Calculated properties

At the r²SCAN level, MoPdPt (Cmmm) shows a B0 of 243 GPa.

At the r²SCAN level, gallium indium aluminum nitride (GaIn3AlN5) (No. 160) (in the unit cell of ScIn3AlN5) shows a B0 of 129 GPa.